DFT results

According to DFT-LDA, neutral antisite bismuth on the yttrium sublattice (Bi_{Y}) (site 1 of 2) in Y8Sn5Bi in I-4 (28-atom cell, from the pure elements) (remark: doubtful: it includes the strain energy of another functional's geometry) has a defect formation enthalpy ΔHf of 1.57 eV.
According to HSE, a neutral iridium vacancy (V_{Ir}) (next to 10 Ir and 2 Ta) in TaIr7 in Fm-3m (32-atom cell, Ta-rich) (remark: doubtful: it includes the strain energy of another functional's geometry) has a defect formation enthalpy ΔHf of 2.42 eV.